Computed values

HfZrTiSiO<sub>8</sub> in I-4m2 by GGA-PBEsol -> computed bandgap energy 3.63 eV
Mg<sub>2</sub>Cd<sub>4</sub>SSe<sub>5</sub> in P3m1 by HSE -> computed bandgap energy 1.89 eV